Computed values

r²SCAN+SOC run on AgRh2Si [P4/mmm, #123] finished: electronic density of states near the Fermi level (within about 0.2 eV) = 0.437 states/eV per atom, mean Fermi velocity ⟨v_F⟩ = 5.419 10⁵ m/s